First-principles data

niobium telluride (Nb5Te4) (I4/m)
functional: r2SCAN meta-GGA
density: 8.11 g/cm³
energy above competing phases: 17 meV/atom
cohesive energy: 5.03 eV/atom
states at Fermi level: 0.57 per eV per atom

BNH3F3 (R3m)
functional: r²SCAN+rVV10
magnetic moment: 0.0 μB/atom

nickel tin oxide (NiSnO3) (R3c)
functional: r²SCAN+U
bulk modulus: 195 GPa

V-Cr-Al compound VCrAl (P-3m1), (10-10) surface plane
functional: r2SCAN meta-GGA
work function: 4.3 eV

CaFeRuO4 (P63mc)
functional: r²SCAN+U
density: 5.34 g/cm³
energy above competing phases: 188 meV/atom

palladium hafnium tantalum selenide (Pd2HfTaSe6) (P2/m)
functional: r²SCAN+rVV10
density: 7.57 g/cm³
energy above competing phases: 87 meV/atom
cohesive energy: 4.85 eV/atom
states at Fermi level: 0.21 per eV per atom

aluminum tungsten molybdenum oxide (AlW3Mo2O12) (Cmmm)
functional: r²SCAN+U
formation energy: -2.3 eV/atom

ZrN2O5 (C2/m)
functional: r²SCAN+rVV10
formation energy: -1.4 eV/atom

GeS4 (C2/c), non-spin-polarized
functional: r²SCAN+rVV10
density: 2.68 g/cm³
cohesive energy: 3.47 eV/atom

Pd-Au compound Pd3Au5 (P-6m2)
functional: r2SCAN meta-GGA
shear modulus: 37 GPa
Young's modulus: 104 GPa

α-B2O3 (P3_121)
functional: HSE06 hybrid DFT
theoretical band gap: 8.5 eV
observed: band gap 9.0 eV (α, hexagonal)

Fe3MoO6 (Pna21)
functional: r²SCAN+U
bulk modulus: 174 GPa